* MoO3(H3SiO4)⁻ (aq), tetrahedral, singlet, ligand bound by 1 O, protonated at O ×3; ligand, in any protonation state: silicate: ωB97M-V/SMD//B3LYP-D4 with no outer waters Mo–ligand Wiberg bond order (O donor) 0.66, molybdenum–oxo Wiberg bond order (WBO) 1.50